With rSCAN, we obtain for TaSi2CGe2 (P3m1) ((0001) biaxial strain, ε = -1.5%) an electronic DOS in a window of about ±0.4 eV centered on the Fermi energy of 0.338 states/eV per atom.